Computed values

Q: What does DFT (r2SCAN) give for an O atom (bonded to 1 In, 1 Ga and 2 Zn; 3.20 Å from the defect) at an O vacancy (charge +2; the missing O was bonded to 3 In and 1 Ga; nearest metals In at 2.4 Å, In at 2.6 Å, Ga at 2.7 Å, In at 3.0 Å and Zn at 3.6 Å) in amorphous InGaZnO4 of low density (4.75 g/cm³) (remark: such values missed their lab check; a learned potential made the glass; the structure isn't a minimum in HSE06; includes a lasting rearrangement of the glass)?
A: The ¹⁷O quadrupole coupling constant (C_Q) is 2.46 MHz and the electric-field-gradient (EFG) asymmetry η is 0.65.

Task: estimate the ωB97M-V//r2SCAN+rVV10 result for aniline adsorbed on non-crystalline SiO2 with an areal fluorine density of 4.1 atoms nm⁻² (1.45 nm² of surface per supercell) (remark: not checked against measurements; one patch of a glass that a learned potential made; the slab has a lower form).
Answer: energy of molecular adsorption, with negative values meaning bound -0.77 eV

Q: What does r2SCAN+rVV10 give for the reaction Ga* + Cl* + Hhfac(g) → Ga(hfac)* + HCl(g) at a top Ga atom (originally bonded to 3 N and 2 Cl) on GaN(0001), with three Cl for every four top Ga atoms (periodic surface cell, 1.05 nm² in area) (remark: not checked against measurements; the polar slab has an unscreened field)?
A: The reaction energy ΔE for taking up the ligand is 0.23 eV.

Q: What does DFT (r2SCAN) give for a complex of a nitrogen-on-oxygen substitution and an yttrium-on-hafnium substitution in monoclinic hafnium(IV) oxide (charge +4, at a 3-fold site of O, C1 symmetry, local vibrational mode: the 3rd highest of 3) (remark: its lab check passed, but had no case like this)?
A: The harmonic vibrational frequency is 903 1/cm and the harmonic LVM frequency (defect nitrogen as ¹⁵N instead of ¹⁴N) is 899 1/cm.

Task: estimate the rev-vdW-DF2 result for Ru(0001) slab with a CH3C adsorbate layer (slab area 1.02 × 10⁻¹⁴ cm² per cell).
Answer: work function at an adsorbate density of 1.0 nm⁻² 4.95 eV, average net Bader charge on each adsorbate at 1.0 nm^-2 -0.41 e, work function at an adsorbate density of 2.9 nm⁻² 4.42 eV, average net Bader charge on each adsorbate at 2.9 nm^-2 -0.43 e, work function at an adsorbate density of 3.9 nm⁻² 4.21 eV and average net Bader charge on each adsorbate at 3.9 nm^-2 -0.44 e